Simulation summary

PS2(10-1) in P2_1, no. 4 was studied in r2SCAN+rVV10, where its IP equals 5.8 eV.
double perovskite Sr2CuTeO6 was studied in r2SCAN+U with independent particles and r2SCAN+U's gap, where its ε∞ (IPA) equals 4.37 and its α(589 nm) equals 0.00 per μm.
Au2V2O7 in C2/c was studied in Meep, on r2SCAN+U with the gap of HSE06, where its extinction ratio of the wire grid at 365 nm equals 3.9 dB and its transmission of the wire grid at 365 nm equals 82 %.
Within r2SCAN+rVV10, for the best-conducting or the mean polarisation, BiPt2Te3 in P-3m1 (wavelength: 633, thickness: 10) is found to have a lowest plasmon energy ħω_p (highest-conductivity or averaged polarization) of 18.37 eV.